First-principles data

monoclinic Ag2BeGeO4 (Pc) / r²SCAN / density: 6.32 g/cm³ / energy above competing phases: 24 meV/atom / cohesive energy: 4.57 eV/atom
tetragonal SrAg2Bi2 (P4/nmm) / GGA-PBEsol / density: 8.73 g/cm³ / energy above competing phases: 36 meV/atom / states at Fermi level: 0.28 per eV per atom
triclinic Li7W5O16 (P1) / r²SCAN+U / density: 6.94 g/cm³ / energy above competing phases: 57 meV/atom
tetragonal La4SbTe2 (I-42d) / GGA-PBEsol / density: 7.21 g/cm³ / energy above competing phases: -2 meV/atom / states at Fermi level: 0.60 per eV per atom
cubic ScZr3N4 (Pm-3m) / r²SCAN / density: 6.55 g/cm³ / energy above competing phases: 5 meV/atom / cohesive energy: 7.06 eV/atom / states at Fermi level: 0.28 per eV per atom
tetragonal SrMnAsF (P4/nmm) / r²SCAN / density: 5.06 g/cm³ / energy above competing phases: -45 meV/atom / cohesive energy: 4.42 eV/atom
La3Bi2Se (Immm) / r²SCAN / density: 7.41 g/cm³ / energy above competing phases: 18 meV/atom / cohesive energy: 4.76 eV/atom / states at Fermi level: 0.37 per eV per atom
tetragonal SmNi2As2 (I4/mmm) / r²SCAN / density: 8.52 g/cm³ / energy above competing phases: 29 meV/atom / states at Fermi level: 0.35 per eV per atom